DFT results

Nb_Hf substitutional defect in the Mo(110)/m-HfO₂(010)/Mo(110) heterostructure, 2.4 Å from the electrode's outer plane at interface 1, at a site bonded to 1 Mo + 5 O, 9.4×10¹³ per cm²; LAK (remark: one site in one model; includes another atom's leaving its site); number of Bader electrons that the electrode gains from the defect -0.49; Bader charge of the Nb atom 1.68 e